First-principles data

r2SCAN+rVV10 gives a polar o-phase (Pca21) HfO2 (011) film with 8 layers of metal ions and vacuum on both sides (polar axis [001], NH3-covered surfaces (3 NH3/37 Å² each)) (remark: not checked against measurements; some molecules are loosely bound and turn easily; sensitive to the arrangement of H; the k-mesh can miss a band edge) an ionisation energy (polarization's positive face) of 3.36 eV, an ionisation energy (polarization's negative face) of 4.54 eV, an electron affinity (polarization's positive face) of 0.94 eV, an electron affinity (polarization's negative face) of 2.12 eV and a calculated band gap (counting any surface states) of 2.4 eV.

one-shot HSE06 on r2SCAN+rVV10 orbitals and geometries gives a freestanding (111)-oriented monoclinic Hf0.5Zr0.5O2 (P21/c) thin film with a thickness of 5 cation layers (hafnium and zirconium in alternating planes, 1 × (replacement of 3 O with 2 N) on each side per 49 Å² surface cell) (remark: this method missed its lab check; the k-mesh can miss a band edge) an ionisation energy (from the bulk band edge, face with the higher vacuum level) of 7.33 eV and an ionisation energy (from the bulk band edge, face with the lower vacuum level) of 7.24 eV.

one-shot HSE06 on r2SCAN+rVV10 orbitals and geometries gives a freestanding (-101)-oriented monoclinic ZrO2 (P21/c) thin film with a thickness of 8 cation layers (per face and per 35 Å² cell: 1 O exchanged, each for 2 F) (remark: this method missed its lab check; the k-mesh can miss a band edge) an ionisation energy (from the bulk band edge, mean of both faces) of 9.34 eV.